Computed values

With LDA (VWN), we obtain for Ru2Nb2C3 (C2/m) a calculated band gap of 0.00 eV.

With rVV10, we obtain for C12H16CdN2O8 (C2/m) a calculated band gap of 3.23 eV.

With DFT-r2SCAN, we obtain for Co3Pt2Cu (C2/m) a calculated band gap of 0.00 eV.

Calculations on BaSb₃ (P2₁/c) (at 6 GPa) with DFT-HSE06 yield a calculated band gap of 0.00 eV.